With MACE-MPA-0 (machine-learned potential), we obtain for neutral V_Cu in trigonal CuS2Sc (P3m1, #156) (36 atoms per supercell, pure elements as reference) a formation energy of -0.11 eV.

Calculations on a neutral H interstitial in SiGe5N8 (Pm) (28-atom cell, from the pure elements) with PET-OMat-S (machine-learned potential) yield a formation energy of 0.64 eV.

Calculations on neutral H_i in trigonal HfN6W5 (P-31m, #162) (36 atoms per supercell, pure elements as reference) with r2SCAN+SOC (remark: doubtful: it includes the strain energy of another functional's geometry) yield a formation energy of 1.82 eV.

With PBE, we obtain for a neutral As vacancy (site 4 of 4) in GaAl2BAs4 (Pm) (32-atom cell, from the pure elements) a formation energy of 3.01 eV.